Computed values

| crystal | symmetry | method | magnetic moment per atom [μB per atom] |
|---|---|---|---|
| Cr₂VF₆ | C2, No. 5 | PBE+U | 0.56 |